Computed values

Calculations on a Ga atom (bonded to 4 O; 3.76 Å from the defect) at an O vacancy holding one H (charge +1; as H on metal; the missing O was bonded to 2 In, 1 Ga and 1 Zn; nearest metals In at 2.1 Å, Zn at 2.2 Å, Ga at 2.2 Å, In at 2.8 Å and Ga at 3.3 Å) in non-crystalline InGaZnO₄ formed by cooling at 3 kelvin per picosecond with DFT-r2SCAN (remark: not checked against measurements; a learned potential made the glass; includes a lasting rearrangement of the glass; without the cell's charged background, about 0.2 eV higher per unit of positive charge; with the core hole its sign may differ) yield an initial-state ΔBE(Ga 1s) vs. the Ga mean in the defect-free film of 0.01 eV and a Ga 1s binding energy shift without final-state effects, relative to the same atom in the absence of the defect of -0.07 eV.